First-principles data

Crystal, Space group, Case, Method, Remark, Result
Tl2ReCl6, Fm-3m, "(111) surface, 11.2 Å film", r²SCAN, not the ground state, maximum site-projected spin moment 2.025 μB
MgPdZr, "P31m, #157", "Mg_Pd× (6-fold site), relative to the pure elements, supercell of 27 atoms", PET-OMAD-S (machine-learned potential), -, defect formation energy 2.3 eV
RbKAgP, Amm2, "Na substituting for Rb, 1 in 8", r²SCAN, -, unit-cell edge length a 5.986 Å; b 10.01 Å; c lattice constant 7.813 Å; average distance from the dopant site to its 15 nearest neighbors 3.653 Å; relative variation of the volume per atom -1.799 %
CrN2Ni, "I-42d, #122", "V_Cr×, supercell of 32 atoms", HSE03, doubtful, net magnetic moment of the simulation cell (spin only) 6 μB; maximum site-projected spin moment 1.891 μB
MgFeRhPt, F-43m, "(110) surface, 6.4 Å film", PET-OMat-S (machine-learned potential), -, surface energy γ 1.5 J/m²
MgCd2Sn2Se5, R3m, -, PBEsol, -, average DOS within approximately ±0.2 eV of the Fermi level 0.057 states/eV per atom
CuK2Sb, "Cmcm, #63", -, HSE06, -, atomic volume 33 A^3/atom
BiGaHRb, "P3m1, #156", "V_Ga×, relative to the pure elements, supercell of 36 atoms", LDA, doubtful: it includes the strain energy of another functional's geometry, defect formation energy 1.5 eV